Simulation summary

ZrO2 on Al2O3 (both amorphous), O atom (bonded to 3 Al at 1.77 to 1.83 Å; 1.9 Å from the defect's centre; 3.2 Å into the amorphous Al2O3 from the interface) at an O vacancy (charge +2; 4.2 Å into the amorphous Al2O3 from the interface) in a stack
functional: HSE06 ΔSCF
remark: atoms' shifts narrowly missed their lab check; one small model of the interface; includes a wider rearrangement of the stack
core-level O 1s binding-energy shift (relative to the same atom without the defect): 0.43 eV

α-AlF3(01-12) at its sixfold site, ligand transfer F* + Zn(C2H5)2 → C2H5* + ZnF(C2H5), which hands C2H5 to a top Al atom (originally bonded to 6 F), 1.92 nm² cell
functional: HSE06-D3(BJ)//r2SCAN+rVV10
remark: not checked against measurements
adsorption energy before reaction (negative if bound): -1.13 eV
reaction energy (from the separated reactants to the separated products): 0.81 eV

gaseous SnMe(NH2), name: amido(methyl)tin
functional: binary-encounter-Bethe (BEB) theory on G0W0 levels//ωB97X-D3(BJ)
remark: not checked against measurements
total electron-impact ionization cross section at 70 eV: 10.9 Å²
total electron-impact ionization cross section at 100 eV: 10.2 Å²
total electron-impact ionization cross section at 200 eV: 7.73 Å²
total electron-impact ionization cross section at 500 eV: 4.37 Å²
total electron-impact ionization cross section at 1000 eV: 2.61 Å²

Br-Si(100)(2×1) with one Si-Br bond on each dimer atom, one impact of a neutral 25 eV Cl atom, θ_i = 0°, b = 0.93 Å from Br at +2.1 Å and 0.70 Å from Si at 0 Å relative to the top, T_slab = 0 K, at max force on the projectile
functional: DFT (r2SCAN)
remark: not checked against measurements; one trajectory, not a mean
potential energy (relative to the slab at rest and the projectile far away): 10.90 eV

a-SiOₓ (x = 1.75, Si40O70 model), reaction Si-O + H2 → Si-H + H-O of one molecule with one Si-O bond, representative scissile bond of 1.62 Å, attacked Si center 4-fold coordinated by O, departing O 2-fold by Si with a bond angle of 125°
functional: r2SCAN+rVV10
remark: barely checked against measurements; the glass is a bond-switching model; probably about 0.2 eV too low, to judge by coupled cluster on molecules
transition-state energy (relative to the free gas and the empty glass): 2.64 eV
activation barrier (from the molecule's lowest state beside the bond): 2.23 eV

pristine (010) facet of β-phase Ga2O3, etch step *GaF + HF(g) → *GaF-F + H (on 1 O), where F is shared with Ga (HF splitting its H-F bond; once the site has reacted with 1 HF), simulation box with 1.37 nm² in-plane area
functional: RPBE//r2SCAN+rVV10
remark: not checked against measurements; a barrierless path may exist; a higher saddle may lie on the way; a lower path may exist; a surface atom is also pulled from its site; the molecule first splits at other atoms; the saddle covers only a later part of the step; the surface is metastable, as it has a lower form
activation barrier (from the start of the path): 0.47 eV
transition-state energy (relative to the separated reactants): -0.69 eV

sphalerite zinc telluride, aluminum at the zinc position paired with a tellurium-site vacancy (Al_Zn–V_Te), charge +1, Cs symmetry, atom: the defect's Al, with 1 Zn and 3 Te as neighbours
functional: DFT (r2SCAN)
remark: the structure may be metastable in r2SCAN
on-site force constant (stiffest axis, with all other atoms held): 6.55 eV/Å²
on-site force constant (middle axis, with all other atoms held): 6.52 eV/Å²
on-site force constant (softest axis, with all other atoms held): 4.80 eV/Å²

clean Mo(110), band of the W-F stretch of F bonded to Mo and W (2 modes per cell) at the reacting site before the step WF5* → WF4* + F* (earlier: WF6 dissociates at its bond to F), computational cell 1.1 nm² in area
functional: rev-vdW-DF2
remark: such values missed their lab check in r2SCAN+rVV10
harmonic wavenumber (intensity-weighted mean): 486 cm-1

amorphous SiO2 surface with a free OH density of 1.4 nm⁻², one impact of a neutral 50 eV Ar atom, incident along the normal, aimed at a point 0.1 Å from the highest Si atom, on a line that passes 1.28 Å from O at the top and 1.96 Å from H 0.1 Å above the top, slab at 0 K
functional: r2SCAN+rVV10 on r2SCAN geometries
remark: not checked against measurements; the slab is thin for this impact; one trajectory, not a mean; a learned potential made the glass
lasting energy change (of the relaxed slab and whatever left it, at rest, over the untouched slab and the free projectile): 4.80 eV

outward diffusion of P at the Si-terminated PtSi(011) surface, axes b < a < c, 1.3 P atoms/nm², from its most stable site up to 2.37 Å deep to that on the surface
functional: RPBE + harmonic transition-state theory on rescaled rev-vdW-DF2 geometries and vibrations
remark: not checked against measurements; metastable, as a structure with a displaced host atom lies over 1 eV lower; the saddle leads to a state with a displaced host atom
log10 of the rate constant in s⁻¹ (200 °C): 9.9
log10 of the rate constant in s⁻¹ (300 °C): 10.4
log10 of the rate constant in s⁻¹ (400 °C): 10.8

4H-carborundum, aluminum at the silicon position paired with boron at the silicon position (Al_Si–B_Si), 4H polytype, charge -1, spin 1/2, on the hexagonal site of Si and the quasi-cubic site of Si, about Cs symmetry, nucleus: B with 3 C at 1.60 to 1.66 Å, part of the defect, 2.5 Å from the atom with the most spin
functional: hybrid DFT (HSE06)
quadrupole coupling eQVzz/h of ¹¹B: 3.84 MHz
field-gradient asymmetry η: 0.17
net spin on the atom (in its Voronoi cell): 0.008 electrons
net s spin on the atom (in its PAW sphere): -0.001 electrons
net p spin on the atom (in its PAW sphere): -0.007 electrons

Nb(cyclo[CCHCHCHCH]) adsorbed on Si-terminated NbSi2(10-12) precovered with 15.6 Si per nm², slab area 1.53 × 10⁻¹⁴ cm² per cell
functional: optB88-vdW//rev-vdW-DF2
remark: the same calculation in rev-vdW-DF2 missed its lab check on clean surfaces; the surface itself rearranges; the layer rearranges into a lower form than its reference; the layer has a lower arrangement that the search missed; the layer is metastable
formation energy (against Nb(s), CH4(g) and H2(g)): 3.97 eV

a-InGaZnO (In:Ga:Zn = 5:1:6), O atom (bonded to 3 In and 1 Zn; 2.52 Å from the defect) at an O vacancy (charge +2; the missing O was bonded to 3 In; nearest metals In at 2.1 Å, In at 2.3 Å, In at 2.4 Å, In at 3.0 Å and In at 3.2 Å)
functional: DFT (r2SCAN)
remark: such values missed their lab check; a learned potential made the glass
quadrupole coupling C_Q of ¹⁷O: -2.73 MHz
field-gradient asymmetry η: 0.69

HCHO(ads) → CH2(ads) + O(ads) on Ir(111) at a CH2CHCH2 precoverage of 2.9 nm⁻², slab area 1.03 × 10⁻¹⁴ cm² per cell
functional: harmonic transition-state theory on rev-vdW-DF2
remark: this method missed its lab check on clean surfaces' barriers; any barrier to entering the layer is left out
log10 of the reaction probability per collision from the gas (300 °C, if the layer doesn't block it): -4.3

amorphous HfSiO4, reaction Si-O + HCl → Si-Cl + H-O of one molecule with one Si-O bond, at the bond with the lowest transition state found
functional: PBE0-D3(BJ) on r2SCAN+rVV10 geometries
remark: barely checked against measurements; a learned potential made the glass; probably about 0.2 eV too low, to judge by coupled cluster on molecules; the search is unsure in glasses with a metal; the molecule may have easier ways to react; the attacked bond doesn't fully break; includes the molecule's move from another atom, where it may react more easily
activation barrier (from the molecule's lowest state beside the bond): 0.90 eV

OH/H-terminated AlN(10-10) (one OH on each surface Al, one H on each surface N), band of the N-H stretch of weakly hydrogen-bonded NH bonded to three Al (the higher in wavenumber of 2 such; one mode per cell) at the reacting site after the step O-H* + MoO2Cl2 → O-MoO2Cl* + HCl, computational cell 0.9 nm² in area
functional: r2SCAN+rVV10
remark: not checked against measurements; the product may have lower forms
infrared intensity (per cell, field normal to the surface): 36 km/mol

a-SiO2 (1 OH per 6 Si, Si36O75H6 supercell), reaction Si-OH + CH3OH → Si-OCH3 + H2O of one molecule with one Si-OH bond, at one 1.61 Å bond picked for a low transition state, with the attacked Si bonded to 4 O, and the leaving O to 1 H and 1 Si at an angle of 121° to the bond, at the transition state
functional: r2SCAN+rVV10
remark: the glass is a bond-switching model; the highest of 2 saddles
Bader charge of the attacked Si: 3.26 e
Bader charge of the leaving O: -1.42 e
Bader charge of the molecule's O: -1.33 e
Bader charge of the transferred H: 0.66 e

bond-breaking step SiCl2CH3* → CH3* + SiCl2* on C54-TiSi2(131) (a < b < c) terminated in Si/Ti
functional: rev-vdW-DF2
remark: this method missed its lab check
activation barrier from the adsorbed reactant: 1.72 eV

Pt segregated at the Σ5 (210)[001] symmetric tilt grain boundary in fcc Cu, solute coverage of one atom per 0.86 nm²
functional: DFT (r2SCAN)
remark: not checked against measurements
free-surface segregation energy from a substitutional site in bulk Cu (negative if bound) (solute at its most stable site on either fracture surface): -0.12 eV

the second intermediate in the aqueous cleavage of the Si-O bond of SiF3-OZr(OH)3 (a cluster model of a silicate of Zr) by HF with H3O⁺, 3 further explicit waters, etchant at 1 mol/L, its parts already together, associative path; at this point: adduct
functional: B3LYP-D4/C-PCM
Si-O distance (bond to the leaving group): 1.687 Å

single F adatom on 1L h-BN
functional: transition-state theory on rev-vdW-DF2 with r2SCAN+rVV10's prefactor
remark: the same calculation in r2SCAN+rVV10 missed its lab check on barriers
rate per path of hopping in the easiest direction (25 °C): 190 s⁻¹
rate per path of hopping in the easiest direction (100 °C): 33000 s⁻¹
rate per path of hopping in the easiest direction (250 °C): 1.3e+07 s⁻¹
rate per path of hopping in the easiest direction (400 °C): 3.4e+08 s⁻¹

zinc-blende gallium monoarsenide, vacancy-assisted diffusion of substitutional sulfur on arsenic sites, path: the lowest for long-range travel, charge -2
functional: hybrid DFT (HSE06)
migration barrier: 3.10 eV

MgO (Fm-3m), B on Mg's site next to Sc on Mg's site, charge +1, spin 1/2, about Cs symmetry, nucleus: B with 3 O at 1.53 to 1.54 Å and 3 Mg at 2.53 Å, part of the defect and with the most spin
functional: hybrid DFT (HSE06)
quadrupole coupling eQVzz/h of ¹¹B: -1.43 MHz
field-gradient asymmetry η: 0.09
net spin on the atom (in its Voronoi cell): 0.659 electrons
net s spin on the atom (in its PAW sphere): 0.127 electrons
net p spin on the atom (in its PAW sphere): 0.275 electrons

saddle point for the gas-phase CuI + SiH2Cl2 → Cu(SiHCl2) + HI silylation reaction, on the singlet potential energy surface
functional: ωB97X-D3(BJ)
magnitude of the imaginary frequency: 818 cm-1
Cu-H distance (additional bond between the two reactants): 1.47 Å
Cu-H Mayer bond order (additional bond between the two reactants): 0.59
I-Si distance (additional bond between the two reactants): 4.47 Å
I-Si Mayer bond order (additional bond between the two reactants): 0.12
total Hirshfeld charge on the first reactant's atoms: 0.18 e

bixbyite In2O3 (Ia-3), Na on In's site, on the In site with 6 O neighbours at a mean 2.18 Å, net spin 1 μB at charge -1 and 0 μB at charge -2
functional: hybrid DFT (HSE06)
remark: one charge is never the lowest (negative U); the host also self-traps holes; from an extrapolated curve; such barriers missed their lab check, and real ones can be far lower
classical capture barrier from the configuration-coordinate curves (hole capture at charge -2): 0.04 eV
Marcus capture barrier (hole capture at charge -2): 0.01 eV

am-InGaZnO4, O vacancy holding one H (charge 0; as H on metal; the missing O was bonded to 1 In, 1 Ga and 1 Zn; nearest metals Ga at 1.9 Å, Zn at 1.9 Å, In at 2.5 Å, Ga at 2.6 Å and In at 2.9 Å)
functional: HSE06 on r2SCAN geometries
remark: not checked against measurements; a learned potential made the glass; it may ionize in a larger cell; this form is never the stable one in HSE06
standard deviation of the whole ESR pattern from In, Ga and H hyperfine splittings: 84.4 mT
standard deviation of the whole ESR pattern from In, Ga and H hyperfine splittings (without the nucleus that adds most): 18.1 mT
participation ratio of the spin (as a share of a cell of about 170 atoms): 0.034

gaseous GaH(OH), name: hydrido(hydroxo)gallium
functional: G0W0@ωB97X-D3(BJ)//ωB97X-D3(BJ)
remark: not checked against measurements
binding energy of occupied level 7 (counted from the highest, with levels of like energy grouped): 16.8 eV
binding energy of occupied level 8 (counted from the highest, with levels of like energy grouped): 26.6 eV
binding energy of occupied level 9 (counted from the highest, with levels of like energy grouped): 30.4 eV

gaseous dmbd, name: 2,3-dimethyl-1,3-butadiene
functional: binary-encounter-Bethe (BEB) theory on G0W0 levels//ωB97X-D3(BJ)
remark: not checked against measurements
total electron-impact ionization cross section at 10 eV: 0.208 Å²
total electron-impact ionization cross section at 12 eV: 0.749 Å²
total electron-impact ionization cross section at 15 eV: 2.24 Å²
total electron-impact ionization cross section at 20 eV: 5.85 Å²
total electron-impact ionization cross section at 30 eV: 11.2 Å²
total electron-impact ionization cross section at 50 eV: 15.4 Å²

(0001) surface of β-Si3N4 bearing 6.0 NH2 and 6.0 NH per square nanometer, band of the N-H stretch of hydrogen-bonded NH bonded to two Si (the lower in wavenumber of 2 such; one mode per cell) at the reacting site after the step N-H* + SiHCl3 → N-SiHCl2* + HCl, computational cell 1.5 nm² in area
functional: rev-vdW-DF2
remark: such values missed their lab check in r2SCAN+rVV10; the product may have lower forms
harmonic wavenumber: 3089 cm-1

amorphous InZnO_x (In/Zn = 1/3), Zn atom (neighbours O at 1.94 and 1.99 Å; H at 1.59 and 1.74 Å; nearest metal Zn at 2.83 Å; 1.59 Å from the defect) at an O vacancy holding two H (charge 0; as two H on metals; the missing O was bonded to 4 Zn; nearest metals Zn at 1.7 Å, Zn at 2.0 Å, Zn at 2.5 Å, Zn at 3.1 Å and Zn at 3.4 Å)
functional: r2SCAN ΔSCF
remark: not checked against measurements; a learned potential made the glass; includes a lasting rearrangement of the glass
core-level Zn 2p binding-energy shift (relative to its element's mean in the defect-free film): 0.16 eV

heavily zinc-doped InAlP2 (P-4m2) with 12.5% aluminum-site substitution (1.4×10²¹ cm⁻³), chemically ordered alloy, periodic neutral impurities, r2SCAN lattice of the undoped host, spin-orbit coupling neglected
functional: TASK on r2SCAN geometries
remark: the same calculation in HSE06 missed its lab check
optical effective mass (undoped host with as many holes in rigid bands): 0.676 m_e
unscreened plasma energy (undoped host with as many holes in rigid bands): 1.67 eV

chlorinated rutile TiO2(110) surface with 2.6 terminal and 2.6 bridging Cl atoms per nm², etch step *TiCl + HF(g) → *TiCl-F + H (on 1 O) (HF splitting its H-F bond), periodic surface cell, 1.15 nm² in area
functional: HSE06-D3(BJ)//r2SCAN+rVV10
remark: not checked against measurements; includes the strain of a crowded layer; other bonds change too; sensitive to the slab's thickness; the product isn't quite the equation's
reaction energy (from the separated reactants to the product): -1.13 eV